| Compound | System | Functional | Remark | Result |
|---|---|---|---|---|
| AlN(10-10), with one F on each top Al and one H on each top N | recoil ejection of Al from the surface, kick along the outward normal to the Al atom, which has 4 Al-N bonds to the surface and lies 2.45 Å below the highest atom, 0.93 nm² cell at 0 K, one trajectory after a recoil of 23.61 eV | r2SCAN molecular dynamics | - | instantaneous restoring force experienced by Al at time 35.61 fs 2.69 eV/Å; instantaneous restoring force experienced by Al at time 43.07 fs 1.76 eV/Å; instantaneous restoring force experienced by Al at time 50.5 fs 1.82 eV/Å; instantaneous restoring force experienced by Al at time 59.88 fs 1.76 eV/Å; instantaneous restoring force experienced by Al at time 68.67 fs 1.25 eV/Å; instantaneous restoring force experienced by Al at time 79.17 fs 0.58 eV/Å |
| Mg-doped AlAs (F-43m, 6.8×10²⁰ cm⁻³, 3.12% of Al sites substituted) | periodic dopants in charge state q = 0, undoped lattice parameters from r2SCAN, w/o SOC | TASK on r2SCAN geometries | the same calculation in HSE06 missed its lab check | calculated Δ(EC − EV) of the pristine host with the same density p of jellium-compensated holes 0.028 eV; optical effective mass for the same hole doping modelled by a uniform neutralising background instead of dopants 0.557 m_e; unscreened intraband plasma energy ħω_p of the undoped host cell charged with an equal number of holes in jellium 1.30 eV |